[DFT (PBEsol)] IrMoO5 (Amm2), +1.6% biaxial strain in the (001) plane: density of states within about 0.2 eV of the Fermi level = 0.292 states/eV per atom, energy relative to the unstrained cell = 10.63 meV/atom, mean in-plane stress, positive in tension = 8.303 GPa
[PBE0@PBE] ordered Cd0.25Mg0.75S0.625Se0.375 (P3m1, #156), -1.5% biaxial strain in the (0001) plane: theoretical smallest direct gap = 2.957 eV
[DFT (PBE)] Mo3NbTa (R3m, #160), +1.2% uniaxial strain along [1-100]: theoretical band gap = 0.00 eV
[DFT-LDA] NiAs-type MnSe (P63/mmc), +1% uniaxial strain along [1-100]: net magnetic moment = 0.00 μB per atom
[DFT-LDA] NbTaO5 (Pmn21, #31), -3% biaxial strain in the (001) plane: longest distance from Nb to its first shell of neighbours = 2.281 Å, strain normal to the (001) plane = 2.584 %
[PET-MAD-S 1.6+D3(BJ) (machine-learned potential)] 2H-WSe2 (P63/mmc, #194), +3% biaxial strain in the (0001) plane, other dimensions held: energy relative to the unstrained cell = 25.28 meV/atom, mean in-plane stress, positive in tension = 6.089 GPa
[DFT (PBEsol)] orthorhombic Ti2La2O7 (Cmc21, #36), -1% biaxial strain in the (010) plane: lowest optical phonon at the zone centre (negative if imaginary) = 44.57 cm⁻¹
[DFT (PBE)] In2GaS3 (Immm), -0.75% biaxial strain in the (001) plane: density of states within about 0.2 eV of the Fermi level = 0.324 states/eV per atom, energy relative to the unstrained cell = 0.724 meV/atom, mean in-plane stress, positive in tension = -0.663 GPa